formula  case  method  result
first intermediate (IM1) in the aqueous reaction of the OH⁻ ion with Si(OH)2F-NHSiH3 (silicon nitride cluster model, Si-N cleavage)  3 further explicit waters, etchant at 1 mol/L, associative path; at this point: adduct  B3LYP-D4/C-PCM  Si–N distance to the leaving group 1.753 Å
third transition state in the aqueous cleavage of the Si-N bond of Si(OH)3-N(SiH3)2 (a cluster model of silicon nitride) by NH2OH (by its O)  3 further explicit waters, etchant at 1 mol/L, associative path; at this point: Si-N breaks  B3LYP-D4/C-PCM  Si–N distance to the leaving group 2.317 Å; imaginary frequency (absolute value) 134 cm-1
third intermediate in the aqueous cleavage of the Si-N bond of Si(NH2)2-NH in the ring Si(NH2)2NH(SiH2NH) (a cluster model of silicon nitride) by acid hydrolysis with H3O⁺  3 further explicit waters, etchant at 1 mol/L, associative path; at this point: adduct  B3LYP-D4/C-PCM  Si–N distance to the leaving group 1.838 Å; length of the new Si-O bond 1.654 Å; ∠(new ligand–central atom–leaving group) 102 deg
solute Si(NHSiH3)2(OH)-NHSiH3 in liquid H2O  before any attack on the bond shown by the dash  B3LYP-D4/C-PCM  Si–N distance to the leaving group 1.717 Å
gaseous Si(NEtMe)(OMe)3  name: (ethylmethylamino)trimethoxysilane  ωB97X-D3(BJ)  distance between Si and N 1.700 Å; distance from the silicon centre to a ligand oxygen atom 1.641 Å; N-Si-O bond angle (min.) 107 deg; maximum N–Si–O valence angle 116 deg; minimum bond angle θ(O–Si–O) 105 deg; maximum O-Si-O angle 113 deg
intermediate that forms as the OH⁻ ion splits the Si–N bond of an aqueous Si(CH2SiH3)(OH)2-NHSiH3 cluster used to model SiCN  3 further explicit waters, etchant at 1 mol/L, associative path; at this point: adduct  B3LYP-D4/C-PCM  Si–N distance to the leaving group 1.767 Å
fourth transition state in the aqueous cleavage of the Si-N bond of Si(NH2)F2-NH2 (a cluster model of silicon nitride) by H3PO4  3 further explicit waters, etchant at 1 mol/L, associative path; at this point: Si-O forms  B3LYP-D4/C-PCM  Si–N distance to the leaving group 1.891 Å; imaginary frequency (absolute value) 92 cm-1; Si···O distance for the bond being formed 2.866 Å; entering group–reaction centre–leaving group angle 91 deg
the second transition state in the aqueous cleavage of the Si-N bond of Si(NH2)2F-NHSiH3 (a cluster model of silicon nitride) by water  no further explicit waters, etchant at 1 mol/L, associative path; at this point: H transfer  B3LYP-D4/C-PCM  Si–N distance to the leaving group 1.975 Å; imaginary frequency (absolute value) 1514 cm-1
the second transition state in the aqueous cleavage of the Si-N bond of Si(OH)3-NH2 (a cluster model of silicon nitride) by HF with HCl  3 further explicit waters, etchant at 1 mol/L, its parts already together, associative path; at this point: Si-N breaks  B3LYP-D4/C-PCM  Si–N distance to the leaving group 2.933 Å; imaginary frequency (absolute value) 80 cm-1
second transition state in the aqueous cleavage of the Si-N bond of SiCl(OH)2-NHSiH3 (a cluster model of nitride with leftover Cl) by HF with H3O⁺  3 further explicit waters, etchant at 1 mol/L, its parts already together, associative path; at this point: Si-N breaks  B3LYP-D4/C-PCM  Si–N distance to the leaving group 2.523 Å; imaginary frequency (absolute value) 58 cm-1
second transition state for cleavage of the Si-N bond in the silicon nitride cluster model Si(NH2)(OH)2-NHSiH3 by aqueous HF2⁻  3 further explicit waters, etchant at 1 mol/L, associative path; at this point: H transfer  B3LYP-D4/C-PCM  Si–N distance to the leaving group 1.898 Å; imaginary frequency (absolute value) 835 cm-1
third activated complex formed as water breaks the Si–N bond of Si(NHSiH3)3-NH2 (a cluster mimicking silicon nitride) with the help of H2SO4 in an aqueous medium  3 further explicit waters, etchant at 1 mol/L, its parts already together, associative path; at this point: H transfer  B3LYP-D4/C-PCM  Si–N distance to the leaving group 2.018 Å; imaginary frequency (absolute value) 772 cm-1